Computed values

With DFT (r2SCAN), we obtain for Te substituting for As in Li4BaAs2 (space group R-3m) (1 in 14) a substitution energy E_sub of -0.16 eV.